## Rb2Pb2AsBi [P3m1]
r2SCAN results
strong-absorption onset (α = 10 μm⁻¹): 1.105 eV
reflectivity R(λ = 589 nm): 36.93 %
refractive index n (λ = 589 nm): 3.478
extinction coefficient k at 589 nm: 1.416
refractive index n (λ = 193 nm): 0.699
extinction coefficient k at 193 nm: 1.222

## monoclinic LaPdAlGa [C2/m, No. 12], superlattice, 2/2 stacking
PET-MAD-S 1.6 (machine-learned potential) results
E_form: -0.83 eV per atom